Simulation summary

InAs (space group F-43m) doped with Cd to 1.1×10²¹ cm⁻³ (6.25% substitution of In), periodic array of neutral dopants, at the undoped r2SCAN+rVV10 lattice, site symmetry -43m / r²SCAN (remark: not checked against measurements) / mean nearest-neighbor distance of Cd 2.622 Å / displacement of Cd from the lattice site 0.00 Å / mean nearest-neighbor distance of the replaced atom in the undoped host 2.634 Å